gas-phase ion-pair formation e⁻ + ZrCl3(NEt2) → ZrCl2(NEt2)⁺ (rearranged) + Cl⁻ + e⁻; PBE0-D3(BJ)//ωB97X-D3(BJ) (remark: not checked against measurements); thermochemical threshold energy at 0 K 7.91 eV
capture of a free electron by vapor-phase NbF₅(PH₃) with dissociation to NbF₅⁻ + PH₃; B2GP-PLYP-D3(BJ)//ωB97X-D3(BJ) (remark: not checked against measurements); thermochemical threshold energy at 0 K -1.27 eV